HSE06 run on α-quartz O2Si, Sb_Si defect, total magnetization (μB): 1 for q = 0, 0 for q = -1, metastable minimum for q = 0 (remark: such energies were too low in their lab check) finished: Eem^vert (e⁻ capture, initial q = 0) = 2.13 eV, Franck-Condon photoionization energy for electron release from charge -1 = 5.08 eV, classical (Franck-Condon) emission energy for radiative hole capture at charge -1 = 2.74 eV, vertical optical transition energy for hole ionization at q = 0 = 5.69 eV
HSE06 run on bixbyite In2O3, Cu_In defect, In site surrounded by 6 O atoms averaging 2.19 Å away, m_tot(q = 0) = 2 μB, m_tot(q = -1) = 1 μB, q = 0 not in its ground-state configuration (remark: the host also self-traps holes; such energies were too low in their lab check) finished: classical (Franck-Condon) emission energy for radiative hole capture at charge -1 = 0.55 eV, vertical optical transition energy for hole ionization at q = 0 = 2.39 eV
HSE06 run on Si2N2O [Cmc21], vacancy of Si, net spin 1 μB at charge +1 and 0 μB at charge 0 (remark: such energies were too low in their lab check) finished: Eem^vert (e⁻ capture, initial q = +1) = 4.18 eV, Franck-Condon photoionization energy for electron release from charge 0 = 6.34 eV, classical (Franck-Condon) emission energy for radiative hole capture at charge 0 = 0.26 eV, vertical optical transition energy for hole ionization at q = +1 = 2.41 eV
r²SCAN run on monoclinic HfO2, Ba_Hf defect, net spin moment: 1 μB for charge -1, 0 μB for charge -2 (remark: one charge is never the lowest (negative U); such energies were too low in their lab check) finished: Eem^vert (e⁻ capture, initial q = -1) = 2.27 eV, Franck-Condon photoionization energy for electron release from charge -2 = 4.49 eV
HISS run on periclase (MgO), P_O defect, net spin moment: 1 μB for charge +2, 2 μB for charge +1 (remark: one charge is never the lowest (negative U); a lower electronic state was found; such values missed their lab check) finished: Eem^vert (e⁻ capture, initial q = +2) = 1.86 eV, Franck-Condon photoionization energy for electron release from charge +1 = 7.53 eV, classical (Franck-Condon) emission energy for radiative hole capture at charge +1 = 0.28 eV, vertical optical transition energy for hole ionization at q = +2 = 5.95 eV
DD-r2SCAN run on monoclinic ZrO2 [P21/c], W on Zr's site, net spin 0 μB at charge +2 and 1 μB at charge +1 (remark: such values missed their lab check) finished: Eem^vert (e⁻ capture, initial q = +2) = 1.82 eV, Franck-Condon photoionization energy for electron release from charge +1 = 3.70 eV
r²SCAN run on diamond-cubic Ge, Hg_Ge defect, net spin moment: 1 μB for charge -1, 0 μB for charge -2 (remark: depends on the cell's size; such energies were too low in their lab check) finished: Eem^vert (e⁻ capture, initial q = -1) = 0.16 eV, Franck-Condon photoionization energy for electron release from charge -2 = 0.21 eV, classical (Franck-Condon) emission energy for radiative hole capture at charge -2 = 0.23 eV, vertical optical transition energy for hole ionization at q = -1 = 0.29 eV
r²SCAN run on beta-N4Si3, Zr_Si defect, net spin moment: 0 μB for charge 0, 1 μB for charge -1 (remark: such energies were too low in their lab check) finished: Eem^vert (e⁻ capture, initial q = 0) = 0.37 eV, Franck-Condon photoionization energy for electron release from charge -1 = 2.07 eV, classical (Franck-Condon) emission energy for radiative hole capture at charge -1 = 2.91 eV, vertical optical transition energy for hole ionization at q = 0 = 4.62 eV
r²SCAN run on diamond cubic Si [Fd-3m], interstitial Au, net spin 1 μB at charge 0 and 0 μB at charge -1, in a metastable form at charge -1 (remark: one charge is never the lowest (negative U); one charge would lose its carrier to a band; such energies were too low in their lab check) finished: classical (Franck-Condon) emission energy for radiative hole capture at charge -1 = 0.77 eV
DD-r2SCAN run on zinc-blende Si0.5Ge0.5, V_Si defect, alloy with ordered site occupancy, spin-only moment 2 μ_B at charge state 0, 3 μ_B at charge state -1, higher-energy metastable configuration at charge state 0 (remark: the spin is unsure; such values missed their lab check) finished: Eem^vert (e⁻ capture, initial q = 0) = 0.66 eV, Franck-Condon photoionization energy for electron release from charge -1 = 0.84 eV, classical (Franck-Condon) emission energy for radiative hole capture at charge -1 = 0.26 eV, vertical optical transition energy for hole ionization at q = 0 = 0.44 eV
r²SCAN run on zincite (OZn), Pd_Zn defect, net spin moment: 3 μB for charge +1, 2 μB for charge 0 (remark: such energies were too low in their lab check) finished: Eem^vert (e⁻ capture, initial q = +1) = 0.09 eV, vertical optical transition energy for hole ionization at q = +1 = 1.17 eV
DD-r2SCAN run on zircon-type HfO4Si, H_i defect, net spin moment: 1 μB for charge 0, 0 μB for charge -1 (remark: one charge is never the lowest (negative U); such values missed their lab check) finished: Eem^vert (e⁻ capture, initial q = 0) = 1.53 eV, Franck-Condon photoionization energy for electron release from charge -1 = 6.51 eV, classical (Franck-Condon) emission energy for radiative hole capture at charge -1 = 2.07 eV, vertical optical transition energy for hole ionization at q = 0 = 7.06 eV
HSE06 run on cubic AsB, Co_B defect, net spin moment: 2 μB for charge 0, 3 μB for charge -1 (remark: such energies were too low in their lab check) finished: Eem^vert (e⁻ capture, initial q = 0) = 1.40 eV, Franck-Condon photoionization energy for electron release from charge -1 = 1.56 eV, classical (Franck-Condon) emission energy for radiative hole capture at charge -1 = 0.27 eV, vertical optical transition energy for hole ionization at q = 0 = 0.43 eV
DD-r2SCAN run on hexagonal La2O3 [P-3m1], Zn on La's site, net spin 1 μB at charge 0 and 0 μB at charge -1 (remark: the same atoms are lower as another defect; the host also self-traps holes; such values missed their lab check) finished: classical (Franck-Condon) emission energy for radiative hole capture at charge -1 = 0.25 eV, vertical optical transition energy for hole ionization at q = 0 = 2.50 eV
r²SCAN run on GaInO4Zn [No. 10], V_Ga–H_i, ordered cations, spin moment of 0 μB in the 0 charge state and 1 μB in the -1 charge state, with the 0 state in a metastable geometry (remark: one charge is never the lowest (negative U); a lower electronic state was found; such energies were too low in their lab check) finished: Eem^vert (e⁻ capture, initial q = 0) = 1.37 eV, vertical optical transition energy for hole ionization at q = 0 = 0.42 eV
HISS run on ordered Hf0.5Zr0.5O2 [No. 7], W_Hf defect, net spin moment: 1 μB for charge -3, 0 μB for charge -4 (remark: the host also self-traps holes; such values missed their lab check) finished: classical (Franck-Condon) emission energy for radiative hole capture at charge -4 = 4.90 eV
DD-r2SCAN run on wurtzite GaN [P63mc], Si on N's site, net spin 0 μB at charge +5 and 1 μB at charge +4 (remark: it has rearranged away from the named sites; one charge is never the lowest (negative U); the same atoms are lower as another defect; an unsure charge correction; such values missed their lab check) finished: Eem^vert (e⁻ capture, initial q = +5) = 1.64 eV, Franck-Condon photoionization energy for electron release from charge +4 = 3.54 eV, classical (Franck-Condon) emission energy for radiative hole capture at charge +4 = 0.15 eV, vertical optical transition energy for hole ionization at q = +5 = 2.05 eV
HSE06 run on β-Ga2O3 [C2/m], vacancy of Ga, on the Ga site with 4 O neighbours at a mean 1.84 Å, net spin 2 μB at charge -1 and 1 μB at charge -2, in a metastable form at charge -2 (remark: one charge is never the lowest (negative U); such energies were too low in their lab check) finished: Eem^vert (e⁻ capture, initial q = -1) = 0.75 eV, Franck-Condon photoionization energy for electron release from charge -2 = 3.24 eV
r²SCAN run on corundum (Al2O3), Ir_Al defect, net spin moment: 2 μB for charge +2, 1 μB for charge +1 (remark: such energies were too low in their lab check) finished: Eem^vert (e⁻ capture, initial q = +2) = 5.63 eV, vertical optical transition energy for hole ionization at q = +2 = 1.52 eV
r²SCAN run on 4H-CSi, Ti_Si–V_C, hk configuration, C(h) and Si(k) sites, total magnetic moment 1 μ_B for q = +1 and 0 μ_B for q = 0 (remark: the spin is unsure; a lower electronic state was found; such energies were too low in their lab check) finished: Eem^vert (e⁻ capture, initial q = +1) = 1.18 eV, Franck-Condon photoionization energy for electron release from charge 0 = 2.01 eV, classical (Franck-Condon) emission energy for radiative hole capture at charge 0 = 0.59 eV, vertical optical transition energy for hole ionization at q = +1 = 1.42 eV